HSE06 on r2SCAN+rVV10 geometries run on m-HfO₂ (010) slab in vacuum (P21/c, 6 cation layers), with 4 H2O taken up on each face per 26 Å² cell (remark: not checked against measurements; some molecules are loosely bound and turn easily; sensitive to the arrangement of H) finished: magnitude of the difference between its faces' vacuum levels = 0.00 eV, change in ionisation energy from the bare film (from the bulk band edge, mean of both faces) = -2.65 eV
PBEsol on r2SCAN+rVV10 geometries run on free-standing (110) slab of polar orthorhombic (Pca21) Hf₀.₅Zr₀.₅O₂ with 8 cation layers, polar axis c, Hf and Zr in alternate planes, with 1 × (O replaced by NH) on each face per 37 Å² cell (remark: not checked against measurements; sensitive to the arrangement of H) finished: magnitude of the difference between its faces' vacuum levels = 0.01 eV